DFT results

Task: estimate the transition-state theory on PBEsol with r2SCAN+rVV10's prefactor result for a single Pb adatom on the Al(111) surface (remark: the same calculation in r2SCAN+rVV10 missed its lab check on barriers; only a scale, as the barrier is under 3 kT).
Answer: k_hop per path along the easiest direction (T = 25 °C) 3.6e+11 s⁻¹, k_hop per path along the easiest direction (T = 100 °C) 4.3e+11 s⁻¹, k_hop per path along the easiest direction (T = 250 °C) 5.3e+11 s⁻¹ and k_hop per path along the easiest direction (T = 400 °C) 6e+11 s⁻¹

Task: estimate the transition-state theory on RPBE with r2SCAN+rVV10's prefactor result for an isolated Al adatom on Cu(100) under 1.5% biaxial tensile strain (remark: not checked against measurements).
Answer: k_hop per path along the easiest direction (T = 25 °C) 31000 s⁻¹, k_hop per path along the easiest direction (T = 100 °C) 1.5e+06 s⁻¹, k_hop per path along the easiest direction (T = 250 °C) 1.2e+08 s⁻¹ and k_hop per path along the easiest direction (T = 400 °C) 1.3e+09 s⁻¹

Q: What does transition-state theory on RPBE with r2SCAN+rVV10's prefactor give for a single gold adatom on tantalum (110) subjected to 3% in-plane biaxial compression (remark: not checked against measurements)?
A: The k_hop per path along the easiest direction (T = 25 °C) is 1.4e+06 s⁻¹, the k_hop per path along the easiest direction (T = 100 °C) is 2e+07 s⁻¹, the k_hop per path along the easiest direction (T = 250 °C) is 4.3e+08 s⁻¹ and the k_hop per path along the easiest direction (T = 400 °C) is 2.4e+09 s⁻¹.

Q: What does transition-state theory on PBEsol give for a single Cr adatom on Ru(10-10) (remark: the same calculation in r2SCAN+rVV10 missed its lab check on barriers)?
A: The k_hop per path along the easiest direction (T = 25 °C) is 1.7e+09 s⁻¹, the k_hop per path along the easiest direction (T = 100 °C) is 8e+09 s⁻¹, the k_hop per path along the easiest direction (T = 250 °C) is 4.8e+10 s⁻¹ and the k_hop per path along the easiest direction (T = 400 °C) is 1.3e+11 s⁻¹.

Q: What does transition-state theory on PBEsol give for a single Pb atom adsorbed on the H-passivated Si(100)-2×1 surface with one H per dimer atom (remark: the same calculation in r2SCAN+rVV10 missed its lab check on barriers; assumes that the spin changes freely along the path; the prefactor is assumed, and may be tenfold off)?
A: The k_hop per path along the easiest direction (T = 25 °C) is 9e-11 s⁻¹, the k_hop per path along the easiest direction (T = 100 °C) is 4.4e-06 s⁻¹, the k_hop per path along the easiest direction (T = 250 °C) is 1.1 s⁻¹ and the k_hop per path along the easiest direction (T = 400 °C) is 1100 s⁻¹.

Q: What does transition-state theory on r2SCAN+rVV10 with PBEsol's prefactor give for a single Bi adatom on Rh(110) (remark: this method missed its lab check on barriers; the slab's magnetism may be an artefact)?
A: The k_hop per path along the easiest direction (T = 25 °C) is 5100 s⁻¹, the k_hop per path along the easiest direction (T = 100 °C) is 240000 s⁻¹, the k_hop per path along the easiest direction (T = 250 °C) is 2e+07 s⁻¹ and the k_hop per path along the easiest direction (T = 400 °C) is 2.3e+08 s⁻¹.

Q: What does transition-state theory on r2SCAN+rVV10 with rev-vdW-DF2's prefactor give for an isolated In atom adsorbed on the bare Ta termination of θ-TaN(0001) (remark: this method missed its lab check on barriers; the program warned about an electronic state; the slab's magnetism may be an artefact)?
A: The k_hop per path along the easiest direction (T = 25 °C) is 1.9e+10 s⁻¹ and the k_hop per path along the easiest direction (T = 100 °C) is 4.5e+10 s⁻¹.

Task: estimate the transition-state theory on r2SCAN+rVV10 result for an individual Zn adatom on the TiN(111) slab whose next-layer N sites are saturated with adsorbed NH (remark: this method missed its lab check on barriers; an idealized termination; only a scale, as the barrier is under 3 kT).
Answer: k_hop per path along the easiest direction (T = 25 °C) 3.8e+11 s⁻¹, k_hop per path along the easiest direction (T = 100 °C) 4.3e+11 s⁻¹, k_hop per path along the easiest direction (T = 250 °C) 4.8e+11 s⁻¹ and k_hop per path along the easiest direction (T = 400 °C) 5.2e+11 s⁻¹